Within r2SCAN, BaCo2P2 (I4/mmm) is found to have a theoretical density of 5.90 g/cm^3, a formation energy ΔEcp relative to the most competing phases of -92 meV/atom, a cohesive energy Ec of 4.51 eV per atom and a Fermi-level density of states of 0.48 per eV per atom.